* orthorhombic lanthanum scandium oxide (space group Pnma, No. 62), interstitial La (La_i): DFT-HSE06 (+3/+2) triple donor level above the valence band 4.23 eV, (+3/+2) triple donor level below the conduction band 1.62 eV, (+2/+1) double donor level above the valence band 4.71 eV, (+2/+1) double donor level below the conduction band 1.14 eV, (+1/-1) transition level above the valence band 4.79 eV, (+1/-1) transition level below the conduction band 1.06 eV